{"compound": "reaction SiHCl3* → SiHCl2* + Cl* on Si-terminated MnP-type RhSi(011) (axes b < a < c) precovered with 3.8 CH2CHCH2 per nm²", "system": "supercell area of 1.58 nm²", "method": "r2SCAN+rVV10//rev-vdW-DF2", "remark": "the same calculation in rev-vdW-DF2 missed its lab check on clean surfaces' barriers; the layer has a lower arrangement that the search missed; the layer rearranges into a higher form than its reference, and a lower one may exist; the clean surface's value is doubtful; the saddle is mainly another motion than the bond's breaking; it binds differently on the clean surface; further bonds break past the saddle", "energy of the transition state less that on the clean surface, both relative to the gas [eV]": 0.43}
{"compound": "cubic WN", "space_group": "Pm-3m", "system": "Br_i migration, stable configuration: substitutional Br on the N sublattice plus the ejected N atom", "method": "r2SCAN+rVV10 on rescaled r2SCAN geometries", "remark": "not checked against measurements; the lowest interstitial has a host atom off its site, which may take a high barrier to reach; in the undisturbed crystal it would dissolve less, bind to vacancies much more strongly and perhaps move faster; the small cell strains the interstitial, raising its energy; a lower path may have been missed", "migration barrier for diffusion in three dimensions (without zero-point energy) [eV]": 5.04, "migration barrier for diffusion in three dimensions (with zero-point energy from r2SCAN) [eV]": 5.02}
{"compound": "NiCl2(10-14) with an extra NiCl2 formula unit", "system": "reaction Ni* + DME(g) → Ni(DME)* (DME = 1,2-dimethoxyethane) at the added Ni atom (originally bonded to 4 Cl), 1.44 nm² supercell", "method": "rev-vdW-DF2//r2SCAN+rVV10", "remark": "not checked against measurements", "reaction energy of the ligand's uptake [eV]": -1.38}
{"compound": "melt-quenched amorphous InGaZnO4 (quench rate 3 K/ps)", "system": "O atom (neighbours Ga at 1.82 Å (which has 4 O), Ga at 1.88 Å (4 O), In at 2.22 Å (6 O); 1.54 Å from the defect) at an O vacancy with one H 4.4 Å away (charge +1; as H on metal; the missing O was bonded to 2 Ga and 1 Zn; the metals nearest to the vacant site are Ga at 1.8 Å, Ga at 2.0 Å, Zn at 2.7 Å, Zn at 2.9 Å and Zn at 3.2 Å)", "method": "LAK ΔSCF on r2SCAN geometries", "remark": "not checked against measurements; a learned potential made the glass; without the cell's charged background, about 0.2 eV higher per unit of positive charge", "core-level O 1s binding-energy shift (relative to its element's mean in the defect-free film) [eV]": 0.62}
{"compound": "individual Hf atom on the (111) surface of Rh", "method": "RPBE", "remark": "the same calculation in r2SCAN+rVV10 missed its lab check on metal adatoms", "adsorption energy from the free atom (negative if bound) [eV]": -6.921}
{"compound": "alpha-quartz SiO2", "space_group": "P3_221", "system": "nearest-neighbor V_O–Al_Si pair, spin magnetic moments of 0 and 1 μB in charge states +1 and 0, respectively, metastable in charge state +1", "method": "HISS", "remark": "it has rearranged away from the named sites; one charge is never the lowest (negative U)", "mass-weighted displacement ΔQ between the charge states (+1/0) [amu^½ Å]": 9.67, "largest displacement of an atom between the charge states (+1/0) [Å]": 1.19}
{"compound": "gaseous SnMe2Cl2", "system": "name: dichlorodimethyltin", "method": "binary-encounter-Bethe (BEB) theory on G0W0 levels//ωB97X-D3(BJ)", "remark": "this method missed its lab check", "peak total electron-impact ionization cross section [Å²]": 17.1}
{"compound": "interstitial O defect in the near-interface region of an amorphous HfO2/monolayer WSe2 stack", "system": "6.8 Å into the amorphous HfO2 from interface 2, bonded to 3 Hf at charge 0, bonded to 3 Hf at charge -2, Fermi level at the VBM of monolayer WSe2, against O2 molecules", "method": "HSE06+D3(BJ)", "remark": "one site in one model; its depth differs with its charge; not checked against measurements", "formation energy (charge -2) [eV]": -0.89}
{"compound": "cubic CuZn", "space_group": "Pm-3m", "system": "under [100] uniaxial tensile stress", "method": "r2SCAN meta-GGA", "lowest phonon frequency (over a small supercell's wavevectors without the translations, negative if imaginary, at 3.8% tensile strain) [THz]": 0.74}
{"compound": "hydroxylated beta-Ga2O3 (010) surface with 5.8 terminal and 5.8 bridging OH groups per square nanometre", "system": "reaction O-H* + Sn(iPr)(NMe2)3 → O-Sn(iPr)(NMe2)2* + HNMe2 (first ligand exchange), 1.37 nm² supercell", "method": "r2SCAN+rVV10", "Bader charge of the reacting O atom at the transition state [e]": -1.31, "Bader charge of the reacting H atom at the transition state [e]": 0.56, "Bader charge of the reacting Sn atom at the transition state [e]": 1.98, "Bader charge of the reacting N atom at the transition state [e]": -1.20}
{"compound": "entrance-channel complex of the gas-phase B(CH3)3 + CH3CH2OH → B(CH3)2(OCH2CH3) + CH4 protolysis", "system": "total electron spin 0", "method": "PW6B95-D3(BJ)//ωB97X-D3(BJ)", "remark": "not checked against measurements", "enthalpy at 298 K relative to the separated reactants [kJ/mol]": -18.5}
{"compound": "cubic CoAl", "space_group": "Pm-3m", "system": "Br_i center, lowest-energy site, Br coordinated by 4 Co and 2 Al, relative to gas-phase Br2", "method": "RPBE on rescaled r2SCAN geometries", "remark": "not checked against measurements; run without spin, though r2SCAN would give the crystal moments; the small cell strains the interstitial, raising its energy", "solution energy (without zero-point energy) [eV]": 9.47, "solution energy (with zero-point energy from r2SCAN) [eV]": 9.51}
{"compound": "Mn_2 on Ru(0001) with every fcc hollow filled by H", "system": "most stable 3D or vertical isomer", "method": "r2SCAN+rVV10", "shortest Mn-Mn distance within the cluster [Å]": 2.52, "shortest distance to a surface H atom [Å]": 1.94, "net Bader charge on the cluster [e]": 0.86, "net Hirshfeld spin moment on the cluster [μB]": 0.6, "adhesion energy against the free cluster frozen in this shape (positive if bound) [eV]": 3.29}
{"compound": "β-Si3N4(0001) with 6.0 NH2 and 6.0 NH per nm²", "system": "band of the C-H stretch of CH2 bonded to C and N (mixed with the symmetric C-H stretch of CH3 bonded to N; the lower in wavenumber of 2 such; 2 modes per cell) at the reacting site before the step N-Hf(NH2)(NEtMe)2* + NH3 → N-Hf(NH2)2(NEtMe)* + HNEtMe (earlier: Hf(NEtMe)4 binds at N-H and loses NEtMe as HNEtMe, then NH3 replaces the grafted group's NEtMe with NH2, releasing HNEtMe), 1.5 nm² cell", "method": "r2SCAN+rVV10", "remark": "such values missed their lab check in r2SCAN+rVV10", "harmonic wavenumber (intensity-weighted mean) [cm-1]": 2907, "anharmonic wavenumber (Morse estimate) [cm-1]": 2769}
{"compound": "4H-SiC", "system": "nearest-neighbor O_i–Be_Si pair, 4H polytype, charge -1, spin 1/2, on the quasi-cubic site of Si, about Cs symmetry, nucleus: C with 4 Si at 1.86 to 1.90 Å, 2.83 Å from the atom with the most spin, mean of 2 alike", "method": "r2SCAN on HSE06 geometries", "net spin on the atom (in its Voronoi cell) [electrons]": 0.028}
{"compound": "GaN", "system": "nearest-neighbor Mn_Ga–In_Ga pair, charge +2, spin 1, about C1 symmetry, nucleus: Ga with 4 N at 1.92 to 2.04 Å, 3.24 Å from the atom with the most spin, mean of 2 alike", "method": "DD-PBE0 on HSE06 geometries", "remark": "the isotropic part lacks core polarization", "isotropic ⁶⁹Ga hyperfine coupling a [MHz]": 24.5, "axial ⁶⁹Ga hyperfine coupling b (A∥ = a + 2b) [MHz]": 2.01}
{"compound": "cubic Ni3Si", "space_group": "Pm-3m", "system": "Re_i center", "method": "RPBE on r2SCAN geometries", "remark": "not checked against measurements; it pushes an atom of Ni off its site", "solution energy (against bulk Re) [eV]": 4.49}
{"compound": "a-In–Ga–Zn–O with cation ratio In:Ga:Zn = 3:2:1", "system": "O atom (bonded to 1 In and 2 Ga at 1.91 to 2.26 Å), undefected host, quenched structure no. 8", "method": "r2SCAN with semicore states", "remark": "such values missed their lab check; a learned potential made the glass", "quadrupole coupling C_Q of ¹⁷O [MHz]": 5.63}
{"compound": "amorphous InZnO_x (In/Zn = 1/3)", "system": "In atom (bonded to 5 O; 3.45 Å from the defect) at an O vacancy (charge +2; the missing O was bonded to 1 In and 2 Zn; nearest metals Zn at 2.2 Å, In at 2.2 Å, Zn at 2.2 Å, Zn at 2.5 Å and Zn at 2.8 Å)", "method": "LAK on r2SCAN geometries", "remark": "such values missed their lab check, which had only other elements; a learned potential made the glass", "quadrupole coupling C_Q of ¹¹⁵In [MHz]": 281}
{"compound": "aqueous cleavage of the Si-Sb bond of SiH2(OH)-SbH2 (a cluster model of antimony-doped silicon) by OH⁻ with N(CH3)4⁺", "system": "3 more waters included explicitly, 1 mol dm⁻³ etchant with its components already associated, proceeds directly with no adduct", "method": "PBE0-D3(BJ)/SMD//B3LYP-D4", "remark": "this method missed its lab check; the change with temperature is unreliable", "log10 of the Eyring rate per bond in s⁻¹ (80 °C, 1 mol/L of preassociated etchant)": 4.3}
{"compound": "2H-WSe2:P (P63/mmc, [P] = 6.7×10²⁰ cm⁻³, 2.08% of Se sites)", "system": "ordered uncharged dopants in a bulk layered crystal, r2SCAN+rVV10-optimized lattice of the undoped material, spin-orbit effects ignored", "method": "r2SCAN on r2SCAN+rVV10 geometries", "remark": "not checked against measurements", "Fermi level below the valence band edge (undoped host with as many holes in rigid bands) [eV]": 0.294, "density of states at the Fermi level (undoped host with as many holes in rigid bands) [per eV per cm³]": 5.3e+21}
{"compound": "C on Ga's site with added H near the interface of Al2O3 on GaN(0001)", "system": "depth 5.9 Å in the GaN, Ga-polar (0001) face against Al2O3, interface 1", "method": "TASK", "remark": "one site in one model; a metastable level in HSE06; the passivant doesn't stay bonded at the defect; the same calculation in HSE06 missed its lab check", "transition level above valence band of GaN (+2/+1) [eV]": 1.81, "transition level above valence band of GaN (+1/0) [eV]": 1.78}
{"compound": "Al(CH3CH(CH2)CH3)2Cl surface species on the Al-terminated (10-11) facet of Ni2Al3", "method": "rev-vdW-DF2", "zero-point energy change on adsorption [eV]": -0.06, "net Bader charge on the adsorbate [e]": -0.65, "work function change on adsorption (one adsorbate per 1.93 nm²) [eV]": -0.03, "highest harmonic wavenumber of the adsorbate [cm-1]": 3005}
{"compound": "solid Hf(C8H16NO)4 (C8H16NO has SMILES CC(C)N=C([O-])C(C)(C)C)", "system": "molecular crystal, space group Cc, 2 formula units per primitive cell, hypothetical packing copied from the Zr analogue", "method": "rev-vdW-DF2", "remark": "this method missed its lab check on differences between like compounds", "change in zero-point energy on sublimation [kJ/mol]": -3.0}
{"compound": "BiSbTe3", "space_group": "P2/m", "system": "Sr on Bi's site, an ordered alloy, with the pure elements as reservoirs", "method": "r2SCAN+rVV10 with HSE06 band edges", "remark": "an unsure finite-size correction; not checked against measurements", "formation energy with Fermi level in mid gap [eV]": -2.95, "most stable charge with Fermi level in mid gap [e]": -1}
{"compound": "diamond cubic Si", "space_group": "Fd-3m", "system": "Au on Si's site next to S on Si's site, charge +1, spin 1, about C3v symmetry, nucleus: Si with 4 Si at 2.35 to 2.36 Å, 7.7 Å from the atom with the most spin, mean of 6 alike", "method": "DD-PBE0 on HSE06 geometries", "remark": "the ground state is unsure", "net spin on the atom (in its Voronoi cell) [electrons]": 0.016}
{"compound": "luzonite Ga3AlAs4", "space_group": "P-43m", "system": "vanadium (V, which isn't a vacancy) on Al's site, an ordered alloy", "method": "DD-RSH-CAM", "remark": "less sure for a partly filled d or f shell; this method missed its lab check", "transition level above valence band (0/-1) [eV]": 1.25, "transition level below conduction band (0/-1) [eV]": 0.65}
{"compound": "Sc in place of one Al atom 2.7 Å below the Al-terminated γ-TiAl(110) surface", "system": "indices of the four-atom cell", "method": "rev-vdW-DF2", "height of Sc above the clean surface's top atoms [Å]": -2.65, "displacement of Sc from the lattice site [Å]": 0.09, "distance from Sc to the nearest Al [Å]": 2.80, "distance from Sc to the nearest Ti [Å]": 2.88, "Bader charge of Sc [e]": 0.95, "largest displacement of a host atom [Å]": 0.15}
{"compound": "clean GaAs(110)", "system": "C atom (bonded to 3 H and Si; one of 3 alike) of intact adsorbed SiMe3(NMe2), adsorbed at a surface density of 0.74 × 10¹⁴ per cm²", "method": "HSE06 ΔSCF on r2SCAN+rVV10 geometries", "remark": "not checked against measurements", "core-level C 1s binding-energy shift (relative to C bonded to 3 H and Si in gaseous SiMe3(NMe2)) [eV]": -0.11}
{"compound": "monoclinic HfO2", "system": "nearest-neighbor Sc_Hf–Mg_Hf pair, global-minimum configuration found for each charge state", "method": "HSE06 hybrid DFT", "remark": "the supercell may bias an open shell's anisotropy; not checked against measurements", "lowest principal value of the elastic dipole (positive if it expands the crystal) (charge 0) [eV]": -4.0, "middle principal value of the elastic dipole (positive if it expands the crystal) (charge 0) [eV]": -0.9, "highest principal value of the elastic dipole (positive if it expands the crystal) (charge 0) [eV]": 5.5}
{"compound": "hydroxyl-covered (0001) face of alpha-Al2O3 with 15.3 bridged OH groups/nm²", "system": "band of the rock of CH2 bonded to C and Zn (one mode per cell) at the reacting site after the step O-SiMe3* + ZnEt2 → O-ZnEt* + SiMe3Et (earlier: SiMe3(NMe2) binds at O-H and loses NMe2 as HNMe2), 1.4 nm² surface cell", "method": "r2SCAN+rVV10", "remark": "not checked against measurements; the product may have lower forms", "infrared intensity (per cell, field normal to the surface) [km/mol]": 11}
{"compound": "Ir(111) with no preadsorbed species", "system": "band of the skeletal bend at CH bonded to two C and Ir (mixed with the bend of IrH bonded to 9 Ir; the 3rd highest in wavenumber of 3 such; 2 modes per cell) at the reacting site before the step C5H5* + H* → CpH (earlier: CpH dissociates at a bond to H), 1.0 nm² surface cell", "method": "r2SCAN+rVV10", "remark": "such values missed their lab check in r2SCAN+rVV10", "harmonic wavenumber (intensity-weighted mean) [cm-1]": 415, "harmonic wavenumber with D in place of H [cm-1]": 400}